{"formula": "aqueous equilibrium [TiO2Cl(OH)]²⁻ + Cl⁻ + H⁺ ⇌ [TiOCl2(OH)2]²⁻", "xc": "DLPNO-CCSD(T)/CBS//B3LYP-D4 plus ωB97M-V/SMD solvation with no outer waters and a literature proton hydration energy", "remark": "not checked against measurements, and ωB97M-V/SMD's mean absolute error on binding constants is 8.1 log units", "log10 of the equilibrium constant at 25 °C": 19.0}
{"formula": "InGaZnO4 in a low-density amorphous state at 4.75 g/cm³", "case": "In atom (neighbours O at 2.09, 2.10, 2.11, 2.12 and 2.15 Å; nearest metal Zn at 2.97 Å; 4.78 Å from the defect) at an O vacancy (charge +1; the missing O was bonded to 1 In and 2 Zn; nearest metals In at 1.9 Å, Zn at 2.4 Å, Zn at 2.7 Å, Ga at 3.2 Å and Ga at 3.4 Å)", "xc": "HSE06 on r2SCAN geometries", "remark": "not checked against measurements; a learned potential made the glass; this method's Ga and In couplings were 30 to 70% too small in two measured radicals; the isotropic part lacks core polarization; this form is never the stable one in HSE06", "isotropic ¹¹⁵In hyperfine coupling [MHz]": 149, "principal ¹¹⁵In hyperfine value (smallest in size) [MHz]": 148, "principal ¹¹⁵In hyperfine value (middle in size) [MHz]": 148, "principal ¹¹⁵In hyperfine value (largest in size) [MHz]": 151}
{"formula": "isolated GeO2(001) slab of 2 cation planes built from the α-PbO2-like Pbcn phase", "case": "pristine surface, indexed using lattice parameters 4.3, 5.3 and 4.8 Å", "xc": "r2SCAN+rVV10", "remark": "not checked against measurements; the film left that phase as it relaxed, and what it became depends on the search", "mean cation Bader charge in cation layer 1 (counted from the surface, mean of both faces) [e]": 2.48}
{"formula": "a free-standing (110) film of 6 cation layers cut from tetragonal (P42/nmc) HfO2", "case": "indexed on a 3.6 × 3.6 × 5.2 Å cell, 2×1 cell, bare, held to its symmetry", "xc": "one-shot HSE06 on r2SCAN+rVV10 orbitals and geometries", "remark": "not checked against measurements; keeps its phase only while its symmetry is held; the k-mesh can miss a band edge", "ionisation energy (mean of both faces) [eV]": 8.28, "electron affinity (mean of both faces) [eV]": 3.10, "calculated band gap (counting any surface states) [eV]": 5.18}
{"formula": "SiO2 on Si(001) under 1.5% biaxial tension", "case": "Si dangling bond (backed by three Si, a model of the Pb1 centre) near the interface, 1.1 Å into the Si from interface 1, Fermi level at the VBM of Si, against H2 molecules", "xc": "HSE06", "remark": "one site in one model; not checked against measurements", "formation energy from the H-passivated site (charge +1) [eV]": 1.05, "formation energy from the H-passivated site (charge 0) [eV]": 1.08, "formation energy from the H-passivated site (charge -1) [eV]": 2.10}
{"formula": "one Au atom on free-standing graphene with a six-atom hole (one ring) whose 6 rim atoms are replaced by N", "xc": "RPBE on r2SCAN+rVV10 geometries", "remark": "the same calculation in r2SCAN+rVV10 missed its lab check", "binding energy (at its deepest site, against the free atom, positive if bound) [eV]": 1.52, "energy relative to an adatom on the pristine sheet (at its deepest site) [eV]": -1.73}
{"formula": "beta-Si3N4", "sg": "P63/m", "case": "O on N's site next to Si on N's site, charge -2, on the N site with 3 Si at 1.73 to 1.74 Å, atom: Si with 4 Si at 2.17 to 2.67 Å and 1 N at 2.75 Å, part of the defect", "xc": "PBEsol ΔSCF on r2SCAN geometries", "remark": "such values missed their lab check; the frozen core may make Si's shifts 10 to 20% too large", "core-level Si 2p binding-energy shift (relative to the perfect crystal) [eV]": -4.99}
{"formula": "amorphous TiO2 surface bearing 4.1 OH groups per nm²", "case": "H2 adsorbed on a full inhibitor layer of (dimethylamino)trimethylsilane (bound by SiMe3(NMe2) + H* → SiC3H9* + C2H7N; 3.4 per nm²), simulation cell cross-section 1.46 nm²", "xc": "r2SCAN+rVV10", "remark": "one patch of a glass that a learned potential made", "change in the cell's dipole moment on adsorption (positive if its positive end points outward) [e Å]": 0.00, "zero-point correction to the adsorption energy [eV]": 0.07, "harmonic entropy of adsorption (250 °C, 1 bar) [J/(mol K)]": -84}